Task: estimate the HSE result for Rb2WAs2 (Ibam).
Answer: theoretical band gap 0.61 eV

Task: estimate the r²SCAN result for Li2MgSiO4 (lithium magnesium orthosilicate) (Pc, #7).
Answer: density 2.64 g/cm³ and cohesive energy 5.43 eV/atom

Task: estimate the r²SCAN result for FeSbTe (P21/c, #14) (no spin).
Answer: density 8.29 g/cm³ and cohesive energy 3.13 eV/atom
Experimentally, FeSbTe (arsenopyrite type, P21/c) has a density of 7.97 g/cm³ (298 K, X-ray density).

Task: estimate the r2SCAN+U+rVV10 result for Tl2Mn3Br8 (thallium manganese bromide) (R-3m, #166).
Answer: density 4.91 g/cm³ and energy above competing phases 49 meV/atom